Computed values

Crystal	Case	Theory	Remark	Core-level Si 2p binding-energy shift (relative to the same atom without the defect) [eV]
Si(001)–SiO2 interface	Si atom (bonded to 3 O at 1.61 to 1.62 Å and 1 Si at 2.32 Å; 1.4 Å from the defect's centre; 5.1 Å into the amorphous SiO2 from the interface) at an O vacancy (charge 0; 5.3 Å into the amorphous SiO2 from the interface) in a stack	r2SCAN ΔSCF on HSE06 geometries	atoms' shifts narrowly missed their lab check; one small model of the interface; the frozen core made Si's shifts 12% too large in test molecules	-0.78